First-principles data

freestanding anatase (I41/amd) TiO2 (101) slab with 6 cation layers, 2×1 cell, bare, 2 N on O sites and 1 O vacancy per 39 Å² cell, dopants in the second cation layer; PBEsol on r²SCAN+rVV10 geometries (remark: not checked against measurements); solution energy with NH3 consumed and H2O released 2.402 eV per N; change in the vacuum level difference across the slab relative to the undoped slab (surface closer to the dopants minus surface farther away) -0.07 eV